Computed values

At the DD-PBE0 on HSE06 geometries level, W on Hf's site next to a vacancy of O in monoclinic HfO2 (P21/c) (charge +1, spin 1/2, on the O site with 4 Hf at a mean 2.20 Å, about C1 symmetry) shows a net spin on all the Hf atoms of -0.03 electrons, a net spin on all the O atoms of 0.19 electrons and a net spin on all the W atoms of 0.84 electrons. According to DD-PBE0 on HSE06 geometries, a Pt atom occupying a Hf lattice site (Pt(Hf)) in ordered Hf0.5Zr0.5O2 (Pc, monoclinic) (polar orthorhombic phase, alternating Hf/Zr (001) layers, charge state +1, S = 1/2, approximately C1 symmetry) has a net spin on all the Hf atoms of 0.00 electrons, a net spin on all the O atoms of 0.71 electrons, a net spin on all the Pt atoms of 0.29 electrons and a net spin on all the Zr atoms of 0.00 electrons. At the r²SCAN on HSE06 geometries level, the La–P complex (La(Hf)–P(Si)) in zircon-type hafnium(IV) silicate (spin-1/2 center with charge -1 and roughly C1 symmetry) (remark: this charge is never the stable one) shows a net spin on all the Hf atoms of 0.04 electrons, a net spin on all the La atoms of 0.00 electrons, a net spin on all the O atoms of 0.46 electrons, a net spin on all the P atoms of 0.48 electrons and a net spin on all the Si atoms of 0.01 electrons. At the PBEsol on HSE06 geometries level, the Hf–vacancy complex (Hf(La)–Vac(La)) in hexagonal lanthanum sesquioxide (spin-1/2 center with charge -3 and roughly C1 symmetry) (remark: not fully relaxed; probably depends on the cell's size) shows a net spin on all the Hf atoms of 0.01 electrons, a net spin on all the La atoms of 0.55 electrons and a net spin on all the O atoms of 0.44 electrons.